* a-InGaZnO$_{4}$ at a low density of 5.53 g/cm³, O atom (bonded to 1 In and 2 Zn; 3.46 Å from the defect) at an O vacancy holding one H (charge +1; as H on metal; the missing O was bonded to 1 In and 2 Zn; nearest metals Zn at 1.5 Å, Zn at 1.6 Å, In at 2.5 Å, Ga at 2.9 Å and Zn at 3.4 Å): LAK on r2SCAN geometries (remark: such values missed their lab check; a learned potential made the glass) ¹⁷O NMR quadrupolar coupling parameter C_Q 4.84 MHz
* gaseous LaCl2(OiPr), name: dichloro(isopropoxo)lanthanum: binary-encounter-Bethe (BEB) theory on Hartree-Fock orbitals with an ωB97M-V threshold (remark: not checked against measurements; Hartree-Fock's electronic state may differ from DFT's) σ$_{ion}$ (total, electron impact, 70 eV) 20.5 Å², σ$_{ion}$ (total, electron impact, 100 eV) 19.9 Å², σ$_{ion}$ (total, electron impact, 200 eV) 15.8 Å², σ$_{ion}$ (total, electron impact, 500 eV) 9.23 Å², σ$_{ion}$ (total, electron impact, 1000 eV) 5.58 Å²
* elementary step N$_{2}$H$_{4}$* → NH$_{2}$NH* + H* on NH-covered Rh(111) with 4.0 preadsorbed NH per nm², slab cell with a surface area of 1.01 nm²: rev-vdW-DF2 (remark: not checked against measurements) reaction energy E$_{rxn}$, non-interacting separate adsorbates -0.20 eV
* wurtzite gallium mononitride (P6$_{3}$mc), B–vacancy defect pair (B$_{Ga}$–Va$_{Ga}$), charge -2, spin 1/2, about C1 symmetry, nucleus: Ga with 4 N at 1.93 to 1.99 Å, 4.36 Å from the atom with the most spin: DFT-HSE06 ⁶⁹Ga quadrupole coupling constant 7.66 MHz, electric field gradient asymmetry parameter 0.65, spin density integrated over the atom's Voronoi cell 0.011 electrons, PAW-sphere s spin population of the atom 0.002 electrons, local p-channel spin population (PAW-sphere projection) 0.009 electrons, atomic d spin population ρ$_{d}$ (PAW sphere) 0.001 electrons
* a Si dangling bond (backed by three O) near the interface of SiO2 on the polar faces of 4H-SiC, 4.6 Å into the amorphous SiO2 from interface 1, the Si face, (0001), of 4H-SiC against SiO2, total charge 0, reaction: Si• + H2O → Si-OH + H: RPBE (remark: one path at one site in one model; not checked against measurements) reaction energy -0.21 eV
* breakdown of CH$_{3}$C(C)C(C)CH$_{3}$ already adsorbed on ruthenium (0001) into CH$_{3}$C(C)CCH$_{3}$* and adsorbed C: harmonic transition-state theory on RPBE//rev-vdW-DF2 lg(k$_{fwd}$/s⁻¹) at 200 °C -1.0, lg(k$_{fwd}$/s⁻¹) at 300 °C 1.5, lg(k$_{fwd}$/s⁻¹) at 400 °C 3.2, log10 of the reverse rate constant in s⁻¹ at 300 °C, per site at unit coverages 5.4
* HfO$_{2}$ in the tetragonal P42/nmc phase with 12.5% cerium substitution on the cation sublattice, coherent with the (111) plane of the polar phase at 0% biaxial strain, in its own most stable orientation, one SQS supercell (Hf$_{28}$Ce$_{4}$O$_{64}$): DFT-PBEsol (remark: not checked against measurements; the tetragonal cell is distorted, and is tetragonal only on average) average ion-clamped dielectric constant ε$_{∞}$ 5.56
* interstitial H near the interface of Si$_{3}$N$_{4}$ with Al$_{0.25}$Ga$_{0.75}$N of either polarity, 5.8 Å into the Al0.25Ga0.75N from interface 2, the N face, (000-1), of Al0.25Ga0.75N against Si3N4, bonded to 1 N at charge +1, bonded to 3 Al at charge -1, Fermi level at the VBM of Al0.25Ga0.75N, against H2 molecules: DFT-r2SCAN (remark: one site in one model; not checked against measurements) formation energy for a defect charge of +1 -1.10 eV
* zinc-blende SiGe, interstitial H diffusion, an ordered alloy, path: the lowest for long-range travel, charge -1: DFT-HSE06 (remark: not checked against measurements) migration barrier 0.87 eV, pressure derivative of the migration barrier, dE_m/dP 0.0 Å³, slope of migration energy vs. tensile biaxial strain in the (001) plane 0 meV/%, lowest (signed) strain coefficient of the migration energy among orientations, under uniaxial tension along [110] -27 meV/%, highest change in migration barrier per unit tensile strain over all orientations, uniaxial stress along [110] 27 meV/%
* amorphous SiO$_{2}$ with 4.1 OH/nm², reaction Ru(chd)(CO)3 → Ru(chd)(CO)2* + CO (Ru(chd)(CO)3 = tricarbonyl(1,3-cyclohexadiene)ruthenium) at a full inhibitor layer of (dimethylamino)trimethylsilane (bound by SiMe3(NMe2) + H* → SiC3H9* + C2H7N; 2.8 per nm²), less one molecule per cell,, 1.45 nm² supercell, gas pressure 10 Pa: transition-state theory on r2SCAN+rVV10 (remark: not checked against measurements; one patch of a glass that a learned potential made; the slab has a lower form; with estimated vibrations) activation energy of the reaction from the adsorbed state, from the local Arrhenius slope at 250 °C 1.70 eV, log10(A / s⁻¹) for the reaction from the adsorbed state at 250 °C 13.9, common logarithm of the forward reaction rate coefficient (per second, from the adsorbed state) at 250 °C -2.4, log10 of the reactive sticking coefficient at 250 °C -15.1
* amorphous In-Ga-Zn oxide (In:Ga:Zn = 2:1:1), O atom (neighbours Zn at 1.92 Å (which has 4 O), In at 2.12 Å (5 O), In at 2.14 Å (6 O), In at 2.56 Å (6 O)), defect-free, quenched sample 2, 1 eV broadening, energy scale calibrated to ZnO's measured peak: r2SCAN with a full core hole (remark: such values missed their lab check; a learned potential made the glass) O K-edge absorption onset at a cross section of 0.25 Mb 531.43 eV, O K-edge absorption centroid position in the 528–548 eV window 538.29 eV, 1st peak energy in O K-XANES (of 3 peaks) 533.3 eV, photon energy of O K-edge absorption peak 2 of 3 535.8 eV, O K-edge absorption peak energy (3rd of 3 peaks) 537.9 eV
* free-standing (100) slab of tetragonal (P42/nmc) HfO$_{2}$ with 8 cation layers, indexed using lattice constants 3.6 × 3.6 × 5.2 Å, double-sided O adsorption as peroxo species, +1 O per face per lateral cell of 37 Å²: PBEsol on r2SCAN+rVV10 geometries (remark: not checked against measurements; it may have no barrier to the lower form; rough, as the bare film leaves this phase; only metastable) ΔE per O added as peroxide (from bare film + O$_{2}$, ΔE < 0 favourable) 0.733 eV
* clean Mo(110) surface, benzenethiol adsorbed, in-plane cell area 1.12 nm²: RPBE//r2SCAN+rVV10 (remark: not checked against measurements) molecular adsorption energy, E(surface + molecule) − E(surface) − E(molecule) -1.41 eV
* C$_{6}$H$_{6}$O$_{2}$ binding to [TiO(H$_{2}$O)$_{5}$]²⁺ in water (giving [Ti(C$_{6}$H$_{5}$O$_{2}$)(OH)(H$_{2}$O)$_{4}$]²⁺ + H$_{2}$O), ligand, in any protonation state: catecholate: ωB97M-V/SMD//B3LYP-D4 with no outer waters (remark: not checked against measurements, and ωB97M-V/SMD's mean absolute error on binding constants is 8.1 log units) log10(K$_{eq}$) at T = 25 °C -3.2, standard reaction Gibbs energy at 25 °C 18.3 kJ/mol
* bare (10-10) surface of wurtzite ZnO, reaction Zn* + NbCl5(g) → [1 Nb in Zn's place, with 3 Cl adsorbed]* + ZnCl2(g) at a top Zn atom (originally bonded to 3 O), 1.34 nm² slab cell: RPBE//r2SCAN+rVV10 (remark: not checked against measurements) calculated reaction energy of the conversion reaction -3.35 eV
* the aqueous equilibrium C3H5O3⁻ ⇌ C3H4O3²⁻ + H⁺, ligand, in any protonation state: L-lactate: r2SCAN-D4/SMD//B3LYP-D4 with no outer waters and a literature proton hydration energy (remark: the same calculation in ωB97M-V/SMD missed its lab check; the method's mean absolute error on like measurements is 3.4 log units) negative base-10 logarithm of the acid dissociation constant at 25 °C 27.8